Computed values

r2SCAN+rVV10 run on P63mc ZnS(10-10) [4H polytype] on P4/nmm Bi2OS2(001) finished: work of separation per unit area = 0.563 J/m², smallest cross-interface atomic separation = 2.36 Å, interface dipole = 0.418 eV
r2SCAN+rVV10 run on La4O4Se3 (100) deposited on BaAl2Te4 (100), fit 2 finished: work of separation per unit area = 0.266 J/m², smallest cross-interface atomic separation = 3.23 Å, interface dipole = -0.523 eV
r2SCAN+rVV10 run on Ni3Sn4 (001) deposited on InGaP2 (001) [zincblende (100)] (remark: this method failed a lab check: work of separation) finished: work of separation per unit area = 1.21 J/m²
r2SCAN+rVV10 run on RbHoS2 (11-20) deposited on GeSe (100), fit 2 finished: work of separation per unit area = 0.432 J/m², smallest cross-interface atomic separation = 2.43 Å, interface dipole = -0.957 eV
r2SCAN+rVV10 run on AlWO4 (20-1) deposited on GaAs (110) finished: work of separation per unit area = 0.452 J/m², smallest cross-interface atomic separation = 1.84 Å, interface dipole = 1.14 eV
r2SCAN+rVV10 run on BeTe (110) deposited on CuGaS2 (101) finished: work of separation per unit area = 0.655 J/m², smallest cross-interface atomic separation = 2.06 Å, interface dipole = -0.0341 eV
r2SCAN+rVV10 run on V3Sn (111) deposited on Ti5Si4 (100), fit 2 finished: work of separation per unit area = 4.50 J/m², smallest cross-interface atomic separation = 2.40 Å, work function of the film minus that of the substrate = 0.218 eV
r2SCAN+rVV10 run on Mg3Sb2 (0001) deposited on Al5C3N (0001) finished: work of separation per unit area = 0.828 J/m², smallest cross-interface atomic separation = 2.30 Å, interface dipole = -0.265 eV
r2SCAN+rVV10 run on AlGaN2 (100) [wurtzite (11-20)] deposited on MgTi2O5 (110) finished: work of separation per unit area = 2.20 J/m², smallest cross-interface atomic separation = 1.81 Å, interface dipole = 0.770 eV
r2SCAN+rVV10 run on TiO (001) deposited on Ru (0001) finished: work of separation per unit area = 3.38 J/m², smallest cross-interface atomic separation = 2.31 Å, work function of the film minus that of the substrate = -2.22 eV
r2SCAN+rVV10 run on YP (100) deposited on TiAl (110) finished: work of separation per unit area = 2.16 J/m², smallest cross-interface atomic separation = 2.50 Å, work function of the film minus that of the substrate = -0.133 eV
r2SCAN+rVV10 run on HfB2 (10-11) deposited on Au (111) finished: work of separation per unit area = 2.63 J/m², smallest cross-interface atomic separation = 2.24 Å, work function of the film minus that of the substrate = -0.850 eV
r2SCAN+rVV10 run on NaF (100) deposited on cubic CdSe (110), fit 3 finished: work of separation per unit area = 0.212 J/m², smallest cross-interface atomic separation = 2.38 Å, interface dipole = -1.67 eV
r2SCAN+rVV10 run on Ba2PbO4 (001) deposited on SrTiO3 (100) finished: work of separation per unit area = 1.25 J/m², smallest cross-interface atomic separation = 1.81 Å, interface dipole = -2.80 eV
r2SCAN+rVV10 run on P63mc PbI2(0001) on R-3c Al2O3(01-12), fit 2 finished: work of separation per unit area = 0.265 J/m², smallest cross-interface atomic separation = 3.24 Å, interface dipole = -0.129 eV
r2SCAN+rVV10 run on I41/amd Sn(100) on Pm-3m Ti3AlC(110) finished: work of separation per unit area = 3.20 J/m², smallest cross-interface atomic separation = 2.80 Å, work function of the film minus that of the substrate = 0.728 eV